compound, case, method, remark, number of conduction-band electrons per donor
Zn2SnO4 (P4122) with Mo on 3.12% of the Zn sites (7.7×10²⁰ cm⁻³), "periodic array of neutral dopants, site beside 6 O, at the undoped r2SCAN lattice, no spin-orbit coupling", LAK on r2SCAN geometries, not checked against measurements; one dopant per cell can't show mixed charge states, 1
"La-doped InGaZnO4 (R3m, 6.25% of Zn sites, 7.7×10²⁰ cm⁻³)", "crystal with separate Ga and Zn layers, neutral dopants in a periodic supercell, undoped r2SCAN lattice parameters, without SOC", r2SCAN, not checked against measurements, 1
cubic ZnS (F-43m) with Cl at 3.12% of the S positions and a dopant density of 8.0 × 10²⁰ /cm³, "periodic charge-neutral doping, pristine r2SCAN lattice constants, SOC not included", r2SCAN, not checked against measurements, 1
cubic SrTiO3 (Pm-3m) with a 4.17% Cl fraction on the O sublattice (2.1×10²¹ cm⁻³), "periodic charge-neutral doping, pristine r2SCAN lattice constants, SOC not included", HSE06 on r2SCAN geometries, not checked against measurements; forms that distort the whole host were lower, 1
Zn2SnO4 (P4122) with In at 1.5×10²¹ cm⁻³ on 6.25% of Zn sites, "neutral dopant in a periodic supercell, site coordinated by 6 O, undoped r2SCAN lattice parameters, site symmetry 2, without SOC", TASK on r2SCAN geometries, "not checked against measurements; another form is close in energy, and other methods may prefer it", 1
"fluorine-doped Ga2O3 in the α (R-3c) phase (F on 2.08% of O sites, 1.3×10²¹ F atoms per cm³)", "periodic charge-neutral doping, pristine r2SCAN lattice constants, SOC not included", r2SCAN, not checked against measurements, 1
R3m InGaZnO4 with 11.1% of the In atoms replaced by Te (1.4×10²¹ cm⁻³), "Ga and Zn on separate crystal planes, periodically arranged neutral dopants, cell fixed to the undoped r2SCAN one, site point group m, spin-orbit interaction omitted", r2SCAN, "not checked against measurements; another form is close in energy, and other methods may prefer it; one dopant per cell can't show mixed charge states", 1
"MgZnO2 (Pmc21) with Ce replacing 6.25% of the Mg atoms, i.e. 1.3×10²¹ Ce atoms per cm³", "ordered alloy, periodically repeated neutral dopants, lattice constants fixed at the undoped r2SCAN values, no SOC", HSE06 on r2SCAN geometries, not checked against measurements; one dopant per cell can't show mixed charge states, 1